crystal & space group & system & method & remark & result \\
\hline
Hf2ZrRh & No. 123 & -1.6% uniaxial strain along [110] & r2SCAN+SOC & - & mean atomic volume 19.6 Å³/atom \\
double perovskite barium manganese tungstate & - & - & HSE12s & not the ground state & net magnetic moment μ 0.50 μ_B/atom \\